First-principles data

Crystal & Symmetry & System & Theory & Result \\
\hline
cubic CrO6Ra2Ta & Fm-3m, no. 225 & transition: Néel & r2SCAN+U fit to orders & θCW (fit to energies of magnetic configurations) -91 K \\
Mn3Br5 & Pm & transition: Curie & r2SCAN+U fit to orders & θCW (fit to energies of magnetic configurations) -303 K \\
MgCr2S4 & Fd-3m & transition: Curie & r2SCAN+rVV10 fit to orders & θCW (fit to energies of magnetic configurations) 187 K; spin-wave bandwidth (total-energy mapping method) 53 meV; Dsw (energy-mapping method) 26 meV Å² \\
rhombohedral CrO2Rb & R-3m, no. 166 & - & r2SCAN+U fit to orders & θCW (fit to energies of magnetic configurations) 50 K \\
orthorhombic Br6NaV2 & Fdd2, no. 43 & transition: Curie & r2SCAN+U fit to orders & θCW (fit to energies of magnetic configurations) 116 K; spin-wave bandwidth (total-energy mapping method) 52 meV; Dsw (energy-mapping method) 60 meV Å² \\
monoclinic Mn3Ni2O8 & C2/m, no. 12 & transition: Curie & r2SCAN+U fit to orders & θCW (fit to energies of magnetic configurations) -127 K; spin-wave bandwidth (total-energy mapping method) 72 meV; Dsw (energy-mapping method) 234 meV Å² \\
tetragonal CrF6K2Mg & P4/mmm, no. 123 & transition: Néel & r2SCAN+U fit to orders & θCW (fit to energies of magnetic configurations) -31 K \\
tetragonal Cl6MnNiRb2 & P4/mmm, no. 123 & transition: Néel & r2SCAN+U+rVV10 fit to orders & θCW (fit to energies of magnetic configurations) -265 K; spin-wave bandwidth (total-energy mapping method) 107 meV; magnon speed from a fit to the energies of magnetic configurations 13.3 km/s \\
monoclinic CaIrO4 & P2/c, no. 13 & transition: Néel & r2SCAN fit to orders & θCW (fit to energies of magnetic configurations) -1054 K; spin-wave bandwidth (total-energy mapping method) 167 meV; magnon speed from a fit to the energies of magnetic configurations 65.3 km/s \\
monoclinic Cl6CrRb2Ti & C2/m, no. 12 & transition: Néel & r2SCAN+U+rVV10 fit to orders & θCW (fit to energies of magnetic configurations) -342 K \\
monoclinic BaFeMnOSe2 & P2_1/m, no. 11 & transition: Néel & r2SCAN fit to orders & θCW (fit to energies of magnetic configurations) -1093 K \\
rhombohedral FeInMnO4 & R3m, no. 160 & transition: Néel & r2SCAN+U fit to orders & θCW (fit to energies of magnetic configurations) -962 K \\
MnPtO4 & I41md & transition: Néel & r2SCAN+U fit to orders & θCW (fit to energies of magnetic configurations) -116 K \\
cubic perovskite AgF3Ni & - & transition: Néel & r2SCAN+U fit to orders & θCW (fit to energies of magnetic configurations) -325 K; spin-wave bandwidth (total-energy mapping method) 78 meV; magnon speed from a fit to the energies of magnetic configurations 26.9 km/s \\
tetragonal FeNaO2 & I-42d, no. 122 & transition: Néel & r2SCAN+U fit to orders & θCW (fit to energies of magnetic configurations) -1172 K; spin-wave bandwidth (total-energy mapping method) 118 meV; magnon speed from a fit to the energies of magnetic configurations 37.1 km/s \\
monoclinic F7Fe2Li & C2/c, no. 15 & transition: Néel & r2SCAN+U fit to orders & θCW (fit to energies of magnetic configurations) -517 K; spin-wave bandwidth (total-energy mapping method) 50 meV; magnon speed from a fit to the energies of magnetic configurations 18.0 km/s \\